First-principles data

Q: What does r²SCAN give for Mg3Zn3S5Se (space group P3m1) (-1.5% uniaxial strain along [11-20])?
A: The hole conductivity effective mass (directional harmonic mean) is 0.484 m_e, the ΔE vs. the undeformed cell is 1.204 meV per atom and the uniaxial stress σ (positive in tension) is -1.173 GPa.

Q: What does PBE give for Ge5SiN8 (space group R-3m) (+1.5% biaxial strain in the (0001) plane)?
A: The hole conductivity effective mass (directional harmonic mean) is 0.780 m_e, the ΔE vs. the undeformed cell is 7.200 meV per atom and the mean biaxial stress (tension positive) is 7.878 GPa.

Task: estimate the PBEsol result for GaB2N2As (space group Cm) (+2.4% biaxial strain in the (001) plane) (remark: doubtful).
Answer: hole conductivity effective mass (directional harmonic mean) 0.308 m_e

Q: What does AM05 give for Cs2ClBr (space group P4mm) (remark: doubtful)?
A: The hole conductivity effective mass (directional harmonic mean) is 1.880 m_e.

Task: estimate the PBEsol result for Li2TaNbS6 (space group R3).
Answer: hole conductivity effective mass (directional harmonic mean) 0.706 m_e

Q: What does LDA give for Al3PAs2 (space group I-4m2)?
A: The hole conductivity effective mass (directional harmonic mean) is 0.248 m_e.

Task: estimate the r2SCAN+D3(BJ)-ATM result for SnSi3O8 (space group Immm).
Answer: hole conductivity effective mass (directional harmonic mean) 1.343 m_e, Voigt–Reuss–Hill shear modulus 163.4 GPa, Young's modulus (Voigt–Reuss–Hill average) 409.7 GPa, ν_H 0.254 and polycrystalline longitudinal sound velocity 9.761 km/s

Q: What does PBEsol give for the lanthanum gold copper selenide La2AuCuSe4 (space group Pma2)?
A: The hole conductivity effective mass (directional harmonic mean) is 0.914 m_e.